Computed values

## Mg12ZnGa3 [P4/mmm, tetragonal]
DFT (r2SCAN) results
atomic volume: 20.0 A^3/atom

## InGaCr2O6 [R3]
r2SCAN+U shifted to the HSE06 gap results
ordinary refractive index at 589 nm: 2.14
refractive index n_c at 589 nm: 2.13

## Mg8Pd2Ag [C2/m, monoclinic]
DFT (r2SCAN) results
elastic stiffness constant C44: 29.4 GPa
elastic stiffness constant C55: 11.8 GPa
elastic stiffness constant C66: 40.9 GPa
elastic stiffness constant C15: -12.5 GPa
elastic stiffness constant C25: 11.1 GPa
elastic stiffness constant C35: -1.4 GPa

## La3Pt8Al [R3m]
DFT (r2SCAN) results
L* value: 78
redness (a*): -3
colour coordinate b*: 1
colour coordinate C* (CIELAB): 3

## CoPt5As [P4/mmm, tetragonal]
DFT (r2SCAN) results
principal EFG component V_zz at the Co site: 0.87 ×10²¹ V/m²
η of the EFG at Co: 0.07
magnitude of e²qQ/h at the Co site: 8.79 MHz
highest-frequency Co NQR line: 1.88 MHz
principal EFG component V_zz at the As site: 2.98 ×10²¹ V/m²
η of the EFG at As: 0.03

## L11 PdPt [R-3m, rhombohedral]
DFT (r2SCAN) results
mean Pd Bader volume: 14.1 Å^3
mean Pt Bader volume: 16.0 Å^3

## Sc2Mg3 [R-3m, rhombohedral]
DFT (r2SCAN) results
R(450 nm): 65 %
R(550 nm): 69 %
R(633 nm): 71 %
R(650 nm): 71 %

## Ba5MnN5 [C2/m, monoclinic]
DFT (r2SCAN) results
d_NN(Mn–N): 1.72 Å
d_NN(Ba–N): 2.58 Å

## SrPdGaSi2 [I-4m2, tetragonal]
DFT (r2SCAN) results
volume-specific absorption cross-section σ_abs/V of a small sphere in H₂O (400–700 nm): 13 μm²/μm³
volume-specific absorption cross-section σ_abs/V of a small sphere in H₂O (700–1350 nm): 7.0 μm²/μm³

## LaNi4P2 [P42/mnm, tetragonal]
DFT (r2SCAN) results
mean Bader effective charge Q_B of La: 1.49 e
mean Bader effective charge Q_B of Ni: 0.03 e
mean Bader effective charge Q_B of P: -0.81 e

## AcScPd2Ga2 [P-3m1, trigonal]
DFT (r2SCAN) results
mean Bader effective charge Q_B of Ac: 1.67 e
mean Bader effective charge Q_B of Sc: 1.56 e
mean Bader effective charge Q_B of Pd: -1.31 e
mean Bader effective charge Q_B of Ga: -0.30 e

## Ti3Mn2Co [P4/mmm, tetragonal]
DFT (r2SCAN) results
rigidity modulus: 69.8 GPa
Young modulus: 179 GPa
Poisson coefficient: 0.28
crystallographic density D_x: 6.54 g cm⁻³
bulk modulus of elasticity: 135 GPa
universal anisotropy index (5G_V/G_R + K_V/K_R − 6): 0.35

## Ba21Si2O5 [Fd-3m, cubic]
DFT (r2SCAN) results
mean Bader effective charge Q_B of Ba: 0.68 e
mean Bader effective charge Q_B of Si: -2.23 e
mean Bader effective charge Q_B of O: -1.48 e

## Ba3Ge2Si [Pnma, orthorhombic]
DFT (r2SCAN) results
electronic density of states at the Fermi level N(E_F): 0.41 per eV per atom

## CaAgAl6 [P4/mmm, tetragonal]
DFT (r2SCAN) results
atomic volume: 19.9 A^3/atom

## Ag3TeS3Br [R3m, rhombohedral]
r2SCAN + spin-orbit coupling results
valence-band spin splitting: 0.00 meV
valence-band linear Rashba/Dresselhaus spin-splitting coefficient: 0.05 eV Å
CB spin splitting: 10 meV
conduction-band spin-splitting coefficient α: 0.30 eV Å